First-principles data

Within MVS, bcc In is found to have a DOS within ~0.2 eV of E$_{F}$ of 0.449 states/eV per atom and an avg. Fermi velocity v$_{F}$ of 16.41 10⁵ m/s. tetragonal LaTi$_{2}$BiO$_{6}$ (No. 107) was studied in v2-sregTM, where its DOS within ~0.2 eV of E$_{F}$ equals 0.440 states/eV per atom, its degree of spin polarisation around E$_{F}$ equals 44.76 % and its largest local magnetic moment (spin contribution) equals 0.443 Bohr magnetons. orthorhombic ZrB (No. 62) was studied in r2SCAN meta-GGA, where its DOS within ~0.2 eV of E$_{F}$ equals 0.574 states/eV per atom, its Hill-averaged shear modulus G$_{H}$ equals 145.2 GPa, its VRH Young's modulus equals 342.2 GPa, its Poisson's ratio (Voigt–Reuss–Hill average) equals 0.178, its aggregate compressional wave velocity V$_{P}$ equals 7.713 km/s and its S-wave velocity of the polycrystalline material equals 4.827 km/s. tetragonal Cu$_{2}$STe (No. 122) was studied in TASK, where its DOS within ~0.2 eV of E$_{F}$ equals 0.657 states/eV per atom. Within AM05, tetragonal Hf$_{3}$TaCu$_{4}$ (No. 123) is found to have a DOS within ~0.2 eV of E$_{F}$ of 1.160 states/eV per atom. Ba2NiAl (R3m) (on the lattice of Ba2IrAl) was studied in SOGGA, where its DOS within ~0.2 eV of E$_{F}$ equals 1.058 states/eV per atom and its avg. Fermi velocity v$_{F}$ equals 2.969 10⁵ m/s. Within GGA-PBEsol, cubic Mn$_{8}$O (No. 225) (remark: doubtful) is found to have a DOS within ~0.2 eV of E$_{F}$ of 0.954 states/eV per atom, a degree of spin polarisation around E$_{F}$ of 40.13 %, a Hill-averaged shear modulus G$_{H}$ of 141.9 GPa, a VRH Young's modulus of 353.2 GPa, an elastic stiffness constant C$_{11}$ of 374.0 GPa and an elastic stiffness constant C$_{12}$ of 158.1 GPa. Within WC, cubic Cd$_{3}$SbCl$_{3}$ (No. 221) is found to have a DOS within ~0.2 eV of E$_{F}$ of 0.115 states/eV per atom. TaNbC2 (P-3m1) (at 8 GPa) was studied in DFT-LDA (remark: doubtful), where its DOS within ~0.2 eV of E$_{F}$ equals 0.474 states/eV per atom. ZrVCu2Ge4 (P4mm) was studied in GGA-PBEsol, where its DOS within ~0.2 eV of E$_{F}$ equals 0.287 states/eV per atom, its Hill-averaged shear modulus G$_{H}$ equals 85.19 GPa, its VRH Young's modulus equals 211.9 GPa, its elastic stiffness constant C$_{11}$ equals 233.4 GPa, its elastic stiffness constant C$_{12}$ equals 98.11 GPa and its elastic stiffness constant C$_{13}$ equals 92.94 GPa. Within GAM, tetragonal Ba$_{2}$FeTaO$_{6}$ (No. 123) (-1.6% biaxial strain in the (001) plane) (remark: not the ground state) is found to have a DOS within ~0.2 eV of E$_{F}$ of 0.186 states/eV per atom, a degree of spin polarisation around E$_{F}$ of -71.52 %, a largest local magnetic moment (spin contribution) of 3.806 Bohr magnetons, a ΔE vs. the undeformed cell of 6.308 meV/atom and a mean in-plane stress (negative in compression) of -4.472 GPa. Within r²SCAN+SOC, Ba4Mg3Cd (P4/mmm) is found to have a DOS within ~0.2 eV of E$_{F}$ of 0.789 states/eV per atom. orthorhombic Co$_{4}$Ni$_{5}$Pt (No. 38) was studied in GGA-PBEsol, where its DOS within ~0.2 eV of E$_{F}$ equals 1.082 states/eV per atom, its degree of spin polarisation around E$_{F}$ equals -67.90 % and its largest local magnetic moment (spin contribution) equals 1.753 Bohr magnetons. Within TPSS, Mg6MnAs2 (P-62m) (-0.75% uniaxial strain along [0001]) is found to have a DOS within ~0.2 eV of E$_{F}$ of 0.545 states/eV per atom, a degree of spin polarisation around E$_{F}$ of -57.65 % and a largest local magnetic moment (spin contribution) of 3.571 Bohr magnetons. trigonal BaMgCu$_{2}$P$_{2}$ (No. 164) (+1.5% biaxial strain in the (10-10) plane) was studied in GGA-PBEsol, where its DOS within ~0.2 eV of E$_{F}$ equals 0.119 states/eV per atom, its ΔE vs. the undeformed cell equals 3.332 meV/atom and its mean in-plane stress (negative in compression) equals 1.963 GPa. MgCd3Se3Te (Pmm2) (-1% biaxial strain in the (001) plane) was studied in SOGGA, where its DOS within ~0.2 eV of E$_{F}$ equals 0.191 states/eV per atom, its ΔE vs. the undeformed cell equals 1.830 meV/atom and its mean in-plane stress (negative in compression) equals -1.178 GPa.